First-principles data

In experiments on CuBiS2 (emplectite, Pnma) at ambient pressure, the density is 6.38 g/cm³ (298 K). According to GGA-PBEsol, trigonal CuBiS2 (#156) (pressure: 4 GPa) has a cell parameter a of 3.705 Å, a lattice parameter c of 7.134 Å, a mass per unit volume of 6.593 g cm⁻³, a mean nearest-neighbour (NN) spacing of 2.334 Å, a minimum first-shell distance around Bi of 2.733 Å and a distance from Bi to its farthest first-shell neighbor of 2.744 Å.
At the GGA-PBE level, hexagonal TmNiP (#194) shows a cell parameter a of 3.872 Å and a lattice parameter c of 15.11 Å.
At the r2SCAN+D3(BJ) level, trigonal Al3B5N8 (#156) shows a cell parameter a of 2.624 Å, a lattice parameter c of 27.13 Å, a mass per unit volume of 2.536 g cm⁻³ and a mean nearest-neighbour (NN) spacing of 1.623 Å.
In the lab, unstrained InS (Pnnm) shows a density of 5.18 g/cm³. At the PBE+D3(BJ) level, monoclinic InS (#12) ((010)-plane biaxial strain: +1%) shows a cell parameter a of 11.79 Å, a b-axis lattice constant of 3.943 Å, a lattice parameter c of 4.286 Å, a mass per unit volume of 5.244 g cm⁻³, a mean nearest-neighbour (NN) spacing of 2.565 Å and a minimum first-shell distance around In of 2.565 Å.